Calculated properties

4H-silicon carbide [P6$_{3}$mc, #186], silicon-site vacancy neighboring a vanadium-for-silicon substitution, h and k Si sites, moment 0 μB for q = +1 and 1 μB for q = 0, metastable structure for q = +1 by HISS (remark: the same atoms are lower as another defect; the spin is unsure; may be a broken-symmetry spin state) => mass-weighted lattice relaxation ΔQ between the +1 and 0 charge states 0.78 amu^½ Å, ΔR$_{max}$ between charge states +1 and 0 0.12 Å